According to DFT-PBE, orthorhombic CsSnTe₃Tl (space group Cmcm, No. 63) has a volume per atom of 45.5 Å^3/atom.
At the PBE with spin-orbit coupling in second variation level, rhombohedral BiMn₃Rh₄ (space group R-3m, No. 166) shows a PBE orbital magnetic moment of the most magnetic atom of 0.022 μB.